When the fragmentation of surface-bound AlH(CH3)2 into AlH(CH3) and CH3 adsorbates on Al-terminated Al3Ti(110) after preadsorption of 6.4 × 10¹⁴ I atoms/cm² (1.4 nm² cell) is calculated with harmonic transition-state theory on r2SCAN+rVV10//rev-vdW-DF2 (remark: the same calculation in rev-vdW-DF2 missed its lab check on clean surfaces' barriers; the layer has a lower arrangement that the search missed; the surface itself rearranges; counts from the reactant's rearranged layer; any barrier to entering the layer is left out), the log10 of the reactive sticking coefficient at 300 °C, neglecting site blocking by the layer is -2.1. We ran r²SCAN on Be migration by the vacancy mechanism in Ti2AlN (space group P63/mmc) (on Al's site, paired with a vacancy of Al) and found that its QTAIM charge of Be in the ground-state configuration is -0.50 e, its magnetic moment of Be in the lowest-energy state is 0 μ_B, its defect relaxation volume in the ground state is -3.1 Å^3, its shortest Be-Ti distance in the lowest-energy state is 2.80 Å and its shortest Be-Al distance in the lowest-energy state is 2.91 Å. When the band of the rock of CH3 bonded to N (mixed with the antisymmetric N-C stretch of CH3 bonded to N; the 3rd highest in wavenumber of 3 such; 6 modes per cell) at the reacting site after the step Mg-O-H* + Hf(NMe2)4 → Mg-O-Hf(NMe2)3* + HNMe2 (earlier: MgCp2 binds at O-H and loses Cp as CpH, then H2O replaces the grafted group's Cp with OH, releasing CpH) on low-cristobalite SiO2(101) (single-silanol coverage: 4.9 nm⁻²) (1.6 nm² cell) is calculated with PBEsol (remark: not checked against measurements; the product may have lower forms), the IR intensity per cell from the dynamic dipole normal to the surface is 15 km/mol. We ran r²SCAN on a substitutional Be atom adjacent to a H interstitial in cubic diamond (C) (charge -1) (remark: such values missed their lab check; one k-point can split like atoms by about 0.3 eV) and found that its initial-state ΔBE(C 1s) vs. defect-free crystal (single atom at r = 1.4 Å from defect center) is -1.31 eV, its initial-state ΔBE(C 1s) vs. defect-free crystal (single atom at r = 1.5 Å from defect center) is -2.63 eV, its C 1s ΔBE (initial state, defective minus perfect crystal, 2-atom average at 1.9 Å from the defect center) is -3.30 eV, its initial-state ΔEB(C 1s) w.r.t. perfect crystal (avg. of 2 atoms at r = 2.3 Å from defect center, lower-valued of 2 site types at this r) is -0.90 eV, its carbon 1s initial-state chemical shift in binding energy, referenced to the perfect lattice and averaged over the 2 atoms in the higher-valued of 2 distinct sets lying 2.3 Å from the centre of the defect is -0.68 eV and its initial-state C 1s ΔBE referenced to the defect-free host (1 atom, distance to defect center 2.6 Å, algebraic minimum over 2 nonequivalent sites at that distance) is -0.91 eV. We ran r2SCAN+rVV10 on the reaction Si-Si + H2 → Si-H + H-Si of one molecule with one Si-Si bond in SiOₓ glass (x = 1.75, simulated as Si40O70) (at one 2.37 Å bond picked for a low transition state and for a low product, with the attacked Si bonded to 3 O and 1 Si, and the leaving Si to 3 O and 1 Si at angles of 107°, 110° and 112° to the bond, before the molecule comes) (remark: the glass is a bond-switching model) and found that its atoms-in-molecules (AIM) charge on the Si undergoing attack is 2.45 e and its AIM charge on the departing silicon atom is 2.54 e. We ran TASK on r2SCAN+rVV10 geometries on HfS2 (P-3m1) with V on 2.08% of the Hf sites (3.1×10²⁰ cm⁻³) (bulk layered crystal, periodic array of neutral dopants, at the undoped r2SCAN+rVV10 lattice, no spin-orbit coupling) (remark: not checked against measurements; one dopant per cell can't show mixed charge states) and found that its number of mobile carriers per dopant in the bands of the host is 0.00. When acetylacetone (enol) adsorbed on bare Nb(110) (coverage 0.81 per nm², intact) is calculated with r2SCAN+rVV10 (remark: at best metastable, as a reacted form is lower in r2SCAN+rVV10), the minimum C-Nb distance between adsorbate C and surface Nb is 2.26 Å, the minimum O-Nb distance between adsorbate O and surface Nb is 2.18 Å, the largest change in carbon-oxygen bond length on adsorption is 0.195 Å, the largest change in C-C bond length on adsorption is 0.084 Å and the largest change in oxygen-hydrogen bond length on adsorption is -0.065 Å. When an adlayer of NH2 on Al/Cu-terminated η2-CuAl(001) (axes b < c < a) (1.23 nm² cell) is calculated with RPBE//rev-vdW-DF2 (remark: not checked against measurements; the surface itself rearranges; at best metastable in rev-vdW-DF2; may be far too high, as forms that rebuild the surface were set aside), the average formation energy per adsorbed species at 9.7 per square nanometre, relative to NH3 and H2 in the gas phase is -0.25 eV. We ran PBEsol on the band of the Mo-O stretch of O bonded to Mo (one mode per cell) at the reacting site after the step Si-H* + MoOCl4 → Si-MoOCl3* + HCl on H-saturated Si(100)-2×1 (two H per dimer, one on each Si) (1.2 nm² cell) (remark: not checked against measurements; the product may have lower forms) and found that its IR intensity per cell from the dynamic dipole normal to the surface is 0.0 km/mol. When a B substitutional on O in zircon-type ZrSiO4 (in the growth that favours it most, with chemical potentials relative to the elements of -0.16 eV for B and -4.3 eV for O) is calculated with r2SCAN with HSE06 band edges (remark: not checked against measurements), the formation energy at the VBM for charge state +3 is -6.45 eV, the formation energy at the VBM for charge state +2 is -2.91 eV, the formation energy at the VBM for charge state +1 is 0.89 eV, the formation energy at the VBM for charge state 0 is 5.42 eV, the formation energy at the VBM for charge state -1 is 9.96 eV and the formation energy at the VBM for charge state -2 is 15.24 eV. When SiF3N(CH3)2(ads) → SiF2N(CH3)2(ads) + F(ads) on Ti5Si3(0001) with mixed Si/Ti termination is calculated with harmonic transition-state theory on optB88-vdW//rev-vdW-DF2 (remark: the same calculation in rev-vdW-DF2 missed its lab check on barriers; the program warned about an electronic state; the barrier may be too low, as DFT didn't follow the whole path), the log10 k_fwd (s⁻¹) at 200 °C is 11.9, the log10 k_fwd (s⁻¹) at 300 °C is 12.1, the log10 k_fwd (s⁻¹) at 400 °C is 12.3, the 300 °C reverse rate constant per site at unit coverages, log10(k/s⁻¹) is -1.2 and the log10 of the reactive uptake coefficient per gas-surface collision at T = 300 °C is 0.0. We ran r2SCAN+rVV10//rev-vdW-DF2 on Cu(CH3NC(CH3)NCH2)* → Cu* + CH3NC(CH3)NCH2* on Cu(111) (remark: the same calculation in rev-vdW-DF2 missed its lab check) and found that its activation energy from the adsorbed reactant is 0.31 eV. We ran DD-PBE0 on HSE06 geometries on an O substitutional on N adjacent to a Zr substitutional on Al in wurtzite AlN (charge -1, spin 1/2, about Cs symmetry, nucleus: Zr with 1 O at 2.11 Å and 4 N at 2.11 to 2.80 Å, part of the defect and with the most spin) (remark: hardly checked against measurements for such a metal; the orbital term is left out, and may be large; the isotropic part lacks core polarization) and found that its b(⁹¹Zr) (axial hf coupling, A∥ = a + 2b) is 15.4 MHz. We ran HSE06 on r2SCAN geometries on an O atom (bonded to 1 In and 2 Zn; 3.68 Å from the defect) at interstitial H (charge +1; as a hydroxyl; nearest metals Zn at 2.5 Å, Zn at 2.6 Å, Zn at 2.6 Å, In at 2.6 Å and In at 2.8 Å) in indium zinc oxide (amorphous, 1 In per 1 Zn) (remark: such values missed their lab check; a learned potential made the glass; the sign means little, as η is near 1) and found that its ¹⁷O QCC (C_Q) is 4.38 MHz. When outward Cl diffusion at NiSi(111) (Ni/Si termination) (axes b < a < c, 1.3 Cl atoms/nm², from its most stable site 2.15 to 4.3 Å deep to that on the surface) is calculated with BEEF-vdW + harmonic transition-state theory on rescaled rev-vdW-DF2 geometries and vibrations (remark: not checked against measurements; a whole plane shifted sideways, so it may depend on the slab's size; metastable, as a structure with a displaced host atom lies over 1 eV lower; rough, as the saddle is mainly a motion of other atoms; the saddle leads to a state with a displaced host atom; almost no barrier, so only a formal rate), the log₁₀ k (T = 200 °C, k in s⁻¹) is 12.5, the log₁₀ k (T = 300 °C, k in s⁻¹) is 12.5 and the log₁₀ k (T = 400 °C, k in s⁻¹) is 12.6. When a Si dangling bond (backed by three O) with added F near the interface of SiO2 on Si0.75Ge0.25(001) strained to Si (3.6 Å into the amorphous SiO2 from interface 2) is calculated with HISS (remark: one site in one model; the site was built around H, so may be tight; a lower structure may be missing; not checked against measurements), the detachment energy of fluorine as a free atom, with the charge state staying at 0 is 7.09 eV, the binding energy relative to an isolated F atom (positive if bound) with the Fermi level at the valence band maximum of Si0.75Ge0.25 is 7.09 eV, the F binding energy Eb (free-atom reference, positive if bound, EF at Si0.75Ge0.25 midgap) is 7.09 eV and the binding energy relative to an isolated F atom with the Fermi level at the conduction band minimum of Si0.75Ge0.25 (positive = bound) is 7.09 eV. We ran r²SCAN on a Ga atom (bonded to 4 O; 3.85 Å from the defect) at an O vacancy (charge 0; the missing O was bonded to 2 In and 1 Zn; nearest metals Zn at 1.3 Å, In at 2.1 Å, In at 2.2 Å, Ga at 2.9 Å and Ga at 3.0 Å) in amorphous indium gallium zinc oxide with an atomic ratio of In:Ga:Zn = 2:1:3 (remark: not checked against measurements; a learned potential made the glass; with the core hole its sign may differ) and found that its Ga 1s binding energy shift without final-state effects, relative to the Ga average in the defect-free film is -0.04 eV and its initial-state contribution to the Ga 1s binding energy shift, referenced to the same atom with no defect present is 0.09 eV. When Y at the (10-12)[1-210] symmetric tilt grain boundary in hcp Ru (substituting on the most compressed Ru site, one solute atom per 0.69 nm²) is calculated with r²SCAN (remark: this method missed its lab check), the energy of the segregated solute minus that of the solute on a substitutional site in bulk Ru is 0.31 eV. When HfS2 (P-3m1) with 5.56% As substitution for S (1.7×10²¹ cm⁻³) (bulk layered crystal, periodic array of neutral dopants, at the undoped r2SCAN+rVV10 lattice, no spin-orbit coupling) is calculated with LAK on r2SCAN+rVV10 geometries (remark: not checked against measurements; its carriers are neither clearly free nor bound; the valence band edge is ill-defined), the calculated average energy of the next-to-lowest minority-spin dopant-induced band in the gap, from the valence band edge is 0.68 eV, the calculated bottom of the second-lowest minority-spin impurity band in the gap above the valence band edge is 0.18 eV, the calculated E_top − E_VBM of the second-lowest minority-spin impurity band in the gap is 1.08 eV, the occupation of the second minority-spin in-gap impurity band counted up from the lowest is 6 %, the arsenic fraction of the 2nd-lowest minority-spin impurity band in the gap is 34 % and the percentage of the second-lowest-energy minority-spin dopant-induced gap band residing on atoms next to arsenic is 28 %. We ran r2SCAN+rVV10 on a surface Ga atom (bonded to 3 O, and to Cl of the adsorbate; 0.2 Å below the adsorbate-free surface's top heavy atom) beside reacted AlMe2Cl (split into CH3AlCl (on Ga and O) and CH3 (on Ga)) on clean (010) surface of β-Ga2O3 (coverage 0.73 per nm²) (remark: the surface is metastable, as it has a lower form; other products may be lower) and found that its d_min(Ga–O) is 1.75 Å, its Ga-O bond length (max) is 1.87 Å and its r(Ga_surf–Cl_ads) is 2.36 Å. When a Si atom (bonded to 3 Cl and Si) of intact adsorbed Si2Cl6 on (100)-oriented Si0.5Ge0.5 with a bare surface (tilted dimers, p(2×2) superstructure) (coverage 0.82 per nm²) is calculated with r2SCAN ΔSCF on r2SCAN+rVV10 geometries (remark: its lab check passed, but had no case like this; one random arrangement of the alloy; at best metastable, as a reacted form is lower), the binding energy Eb of the silicon 2p3/2 level with respect to the vacuum level of the surface without adsorbates (calibrated to one measured line) is 106.84 eV, the XPS chemical shift of Si 2p3/2 from the substrate component is 2.63 eV, the Si 2p3/2 initial-state shift vs. the substrate line is 1.68 eV and the Si 2p3/2 core-level shift from the substrate line (final-state part only) is 0.95 eV. When the *Ta(CH3)2(NH2)Cl2 + *H → *Ta(CH3)(NH2)Cl2 + *CH4 step over N-terminated ε-phase TaN(10-11) is calculated with harmonic transition-state theory on optB88-vdW//rev-vdW-DF2 (remark: the same calculation in rev-vdW-DF2 missed its lab check on barriers; a bond is so stretched that an adsorbate may be little more than its pieces; the barrier may be far too high, as the path may not begin at the reactant's lowest pose), the 200 °C forward rate constant per site at unit coverages, log10(k/s⁻¹) is -3.4, the 300 °C forward rate constant per site at unit coverages, log10(k/s⁻¹) is -0.4 and the 400 °C forward rate constant per site at unit coverages, log10(k/s⁻¹) is 1.7. When the first intermediate on the reaction profile for Si-O bond breaking in water with HF as the etchant (SiO2 represented by the SiF3-OSiH3 cluster) (2 further explicit waters, etchant at 1 mol/L, associative path; at this point: adduct) is calculated with ωB97M-V/SMD//B3LYP-D4, the Si(central)–O(leaving) Wiberg index is 0.65, the IAO net charge q(Si) of the central atom is 2.06 e and the IAO charge on the leaving O is -0.99 e. When a bilayer of GaSe-type Ga2SSe (S-Ga-Ga-Se from the bottom) on GaS in AbbA AbbA stacking (sites lettered from the bottom, anions in capitals, strained to a common lattice) is calculated with optB86b-vdW (remark: not checked against measurements), the dipole potential step (upper vacuum relative to lower vacuum) is 250.1 mV.